formula & case & theory & remark & quadrupole coupling C_Q of ⁶⁷Zn [MHz] & field-gradient asymmetry η \\
\hline
amorphous InGaZnO$_{4}$ with a low mass density of 4.75 g cm⁻³ & Zn atom (bonded to 4 O at 1.90 to 2.13 Å), defect-free quenched configuration #5 & r2SCAN & such values missed their lab check; a learned potential made the glass & 22.4 & 0.65 \\